Calculated properties

According to r²SCAN+rVV10, the band of the bend of OH bonded to two Hf (mixed with the skeletal bend at OH bonded to two Hf; symmetric Hf-O stretch of OH bonded to two Hf; the 5th highest in wavenumber of 5 such; 2 modes per cell) at the reacting site after the step O-H* + HfBr4 → O-HfBr3* + HBr on hydroxylated m-HfO2(-111) (2.3 terminal OH and 2.3 μ-OH per nm²) (in-plane cell area of 1.3 nm²) (remark: not checked against measurements; the product may have lower forms; less sure, as it couples to atoms that were held) has an infrared intensity per cell for polarization perpendicular to the surface of 13 km/mol.
At the GGA-PBEsol level, the band of the rock of AsH2 bonded to Si (one mode per cell) at the reacting site after the step AsH3(g) → AsH2* + H* (at the two atoms of one dimer (bare Si and bare Ge)) on clean Si(001)-2×1 (2.4 nm² cell) (remark: not checked against measurements; the product may have lower forms; rough, from few k-points) shows a total in-plane IR intensity per cell (both components added) of 56 km/mol.
According to rev-vdW-DF2, the band of the Ge-H stretch of GeH bonded to Ge and two Si (2 modes per cell) on Si0.5Ge0.5(100)-(2×1) at 1 ML H coverage (one H on each dimer atom) (in-plane cell area of 1.2 nm²) (remark: not checked against measurements; one random arrangement of the alloy) has an infrared intensity per cell for polarization perpendicular to the surface of 29 km/mol.
At the r²SCAN+rVV10 level, the band of the O-H stretch of hydrogen-bonded OH2 bonded to Ga (the 5th highest in wavenumber of 5 such; one mode per cell) on GaN(0001), with OH on three in four of the top Ga atoms and H2O on the rest (1.0 nm² cell) (remark: not checked against measurements; the slab has an unscreened polarization field) shows an infrared intensity per cell for polarization perpendicular to the surface of 1.4 km/mol.
According to GGA-PBEsol, the band of the bend of OH bonded to Si (mixed with the Si-O stretch of OH bonded to Si; motion of the slab's own bonds; the higher in wavenumber of 2 such; one mode per cell) at the reacting site before the step O-H* + Si2Cl6 → O-Si(SiCl3)Cl2* + HCl (SiCl3 = trichlorosilyl) on amorphous SiO2 with 4.1 OH per nm² (1.5 nm² cell) (remark: not checked against measurements; one small patch, and a learned potential made the glass; less sure, as it couples to atoms that were held) has an infrared intensity per cell for polarization perpendicular to the surface of 76 km/mol.
At the GGA-PBEsol level, the band of the antisymmetric N-H stretch of weakly hydrogen-bonded NH2 bonded to Si (5 modes per cell) at the reacting site before the step Mo(CO)6 → Mo(CO)5* + CO on β-Si3N4(0001) with NH2 and NH coverages of 6.0 and 6.0 nm⁻² (in-plane cell area of 1.5 nm²) (remark: not checked against measurements) shows an infrared intensity per cell for polarization perpendicular to the surface of 38 km/mol.
At the r²SCAN+rVV10 level, the band of the scissor of NH2 bonded to Al (4 modes per cell) at the reacting site before the step N-H* + Hf(NMe2)4 → N-Hf(NMe2)3* + HNMe2 on AlN(10-10) slab with a single H adsorbed on every top-layer N and a single NH2 on every top-layer Al (in-plane cell area of 0.9 nm²) (remark: not checked against measurements) shows an infrared intensity per cell for polarization perpendicular to the surface of 74 km/mol.
According to rev-vdW-DF2, the band of the antisymmetric deformation of CH3 bonded to Si (mixed with the antisymmetric deformation of CH3 bonded to N; 6 modes per cell) at the reacting site after the step SiMe3(NMe2) → SiMe3* + NMe2* on bare α-Al2O3(0001) (1.4 nm² cell) (remark: not checked against measurements; the product may have lower forms) has an infrared intensity per cell for polarization perpendicular to the surface of 11 km/mol.
At the GGA-PBEsol level, the band of the Hf-N stretch of N bonded to two C and Hf (mixed with the rock of CH3 bonded to C; rock of CH3 bonded to N; the highest in wavenumber of 3 such; one mode per cell) at the reacting site after the step O-H* + Hf(NEtMe)4 → O-Hf(NEtMe)3* + HNEtMe on (2×1)-reconstructed Ge(100) surface with each dimer capped by one OH and one H and all OH on the same side of the row (in-plane cell area of 1.3 nm²) (remark: not checked against measurements; the product may have lower forms) shows an infrared intensity per cell for polarization perpendicular to the surface of 1.9 km/mol.
At the r²SCAN+rVV10 level, the band of the up-and-down vibration of H bonded to three Mo (mixed with the in-plane vibration of H bonded to three Mo; 2 modes per cell) at the reacting site after the step H2 → H* + H* (H2 dissociates at a bond to H) on bare Mo(110) (1.1 nm² cell) (remark: not checked against measurements; the product may have lower forms) shows an infrared intensity per cell for polarization perpendicular to the surface of 0.9 km/mol.
According to GGA-PBEsol, the band of the O-H stretch of OH bonded to two In (one mode per cell) at the reacting site before the step O-H* + MoO2Cl2 → O-MoO2Cl* + HCl on hydroxylated bixbyite In2O3(111), with 3.4 bridging OH per nm² (1.8 nm² cell) (remark: not checked against measurements; rough, from few k-points) has a total in-plane IR intensity per cell (both components added) of 0.4 km/mol.
At the GGA-PBEsol level, the band of the antisymmetric deformation of SiH3 bonded to Si (2 modes per cell) at the reacting site after the step SiH4(g) → SiH3* + H* (at the two atoms of one dimer (bare Si and bare Si)) on clean Si0.75Ge0.25(001)-2×1 (in-plane cell area of 2.4 nm²) (remark: not checked against measurements; the product may have lower forms; rough, from few k-points) shows a total in-plane IR intensity per cell (both components added) of 110 km/mol.